{"formula": "MgHg3S2Te2", "sg": "Pm", "case": "+0.8% biaxial strain in the (001) plane", "xc": "SevenNet-l3i5 (machine-learned potential)", "energy relative to the unstrained cell [meV/atom]": 0.663, "mean in-plane stress, positive in tension [GPa]": 0.430}
{"formula": "Al2GeSe", "sg": "I-42d", "case": "+1% biaxial strain in the (001) plane", "xc": "PBEsol", "energy relative to the unstrained cell [meV/atom]": 1.290, "mean in-plane stress, positive in tension [GPa]": 0.865}
{"formula": "AlCu", "sg": "P6/mmm", "case": "+2.4% uniaxial strain along [1-100]", "xc": "AM05", "remark": "doubtful", "energy relative to the unstrained cell [meV/atom]": 3.257}
{"formula": "tetragonal PbTiO3", "sg": "P4mm", "case": "+3% shear strain between [110] and [001]", "xc": "r2SCAN", "energy relative to the unstrained cell [meV/atom]": 1.928, "shear stress [GPa]": 1.565}